1. N vacancy near the interface of SiO2 on the polar faces of Al0.25Ga0.75N, 5.8 Å into the Al0.25Ga0.75N from interface 2, the N face, (000-1), of Al0.25Ga0.75N against SiO2, at a site bonded to 2 Al + 2 Ga: hybrid DFT (HSE06) (remark: one site in one model; a metastable level; includes a wider rearrangement of the stack; not converged with the cell's size; an unsure charge correction; this method missed its lab check) (+3/+2) charge transition level above the VBM of Al0.25Ga0.75N 0.91 eV, trap level (+3/+2) below EC of Al0.25Ga0.75N 2.81 eV, +3/+2 CTL referenced to the VBM of amorphous SiO2 1.87 eV, depth of the (+3/+2) defect level below the conduction band edge of amorphous SiO2 5.60 eV